Computed values

Q: What does RPA@PBEsol give for CrFeB2 (space group Amm2, no. 38) (remark: doubtful: it includes the strain energy of another functional's geometry)?
A: The E_form is -0.4 eV/atom.